Calculated properties

| crystal | symmetry | system | method | result | experimental value |
|---|---|---|---|---|---|
| V3Cu | Cmmm | on the lattice of V3Pd | r2SCAN | EPC constant λ 0.933; electron MFP at room temperature 2.352 nm | - |
| WO$_{3}$ | P2$_{1}$/c, no. 14 | - | HISS | theoretical energy band gap 3.6 eV | WO3 (phase not stated): band gap 2.8 eV (orthorhombic) |